Computed values

## amorphous phase of InGaZnO4 (3 K/ps quench), O atom (bonded to 2 In, 1 Ga and 1 Zn; 2.85 Å from the defect) at an O vacancy holding two H (charge 0; as two H on metals; the missing O was bonded to 2 In and 1 Ga; nearest metals Ga at 1.9 Å, In at 2.0 Å, In at 2.5 Å, Zn at 3.1 Å and Ga at 3.4 Å)
LAK on r2SCAN geometries results
remark: such values missed their lab check; a learned potential made the glass
quadrupole coupling C_Q of ¹⁷O: 4.05 MHz